Computed values

Q: What does r²SCAN+rVV10 give for a free-standing (100) film of 8 cation layers cut from tetragonal (P42/nmc) ZrO2 (indexed on a 3.6 × 3.6 × 5.2 Å cell, at +3% biaxial strain, bare) (remark: this method missed its lab check; the film left that phase as it relaxed, and what it became depends on the search)?
A: The surface relaxation of the metal-layer spacing d_1,2 compared with the bulk crystal (first layer outermost, mean of both surfaces) is -39.5 %, the surface relaxation of the metal-layer spacing d_2,3 compared with the bulk crystal (first layer outermost, mean of both surfaces) is 43.0 %, the surface relaxation of the metal-layer spacing d_3,4 compared with the bulk crystal (first layer outermost, mean of both surfaces) is -31.1 % and the surface relaxation of the metal-layer spacing d_4,5 compared with the bulk crystal (first layer outermost, mean of both surfaces) is 37.4 %.

Q: What does r²SCAN+rVV10 give for a freestanding (100)-oriented HfO2 thin film 6 cation layers thick, cut from the ferroelectric orthorhombic Pca2_1 phase (polar axis c, with 2 × (O replaced by NH) on each face per 25 Å² cell) (remark: not checked against measurements)?
A: The surface relaxation of the metal-layer spacing d_1,2 compared with the bulk crystal (first layer outermost, mean of both surfaces) is -3.1 %, the surface relaxation of the metal-layer spacing d_2,3 compared with the bulk crystal (first layer outermost, mean of both surfaces) is 0.3 % and the surface relaxation of the metal-layer spacing d_3,4 compared with the bulk crystal (first layer outermost, mean of both surfaces) is 0.3 %.

Q: What does r²SCAN+rVV10 give for a freestanding (001)-oriented Hf0.5Zr0.5O2 thin film 12 cation layers thick, cut from the ferroelectric orthorhombic Pca2_1 phase (polar axis c, Hf and Zr in alternate planes, 1×2 cell, with 1 × (O²⁻ added on the positive face and O²⁻ taken off on the negative face) per 53 Å² cell) (remark: not checked against measurements)?
A: The deviation of the cation interplanar spacing d_1,2 from its bulk value (planes indexed from the surface with positive polarization charge) is 1.2 %, the deviation of the cation interplanar spacing d_2,3 from its bulk value (planes indexed from the surface with positive polarization charge) is -1.3 %, the deviation of the cation interplanar spacing d_3,4 from its bulk value (planes indexed from the surface with positive polarization charge) is -1.1 %, the deviation of the cation interplanar spacing d_4,5 from its bulk value (planes indexed from the surface with positive polarization charge) is -0.2 %, the deviation of the cation interplanar spacing d_5,6 from its bulk value (planes indexed from the surface with positive polarization charge) is -0.2 % and the deviation of the cation interplanar spacing d_6,7 from its bulk value (planes indexed from the surface with positive polarization charge) is -0.1 %.